DFT results

DD-PBE0 on HSE06 geometries gives the Ti_Hf defect in o-HfO₂ (Pca2₁) (charge -2, spin 1, about C1 symmetry, nucleus: Hf with 7 O at 2.04 to 2.23 Å, 3.88 Å from the atom with the most spin) (remark: the electron may be partly the host's own) a net spin within the atom's Voronoi cell of 0.004 electrons.
PBEsol on HSE06 geometries gives B on Si's site next to S on C's site in 4H-SiC (P63mc) (4H polytype, charge 0, spin 1/2, on the hexagonal site of C and the hexagonal site of Si, about Cs symmetry, nucleus: C with 4 Si at 1.84 to 1.89 Å, 1.84 Å from the atom with the most spin) (remark: the cell is far too small for this state; sensitive to the k-mesh) a net spin within the atom's Voronoi cell of 0.018 electrons.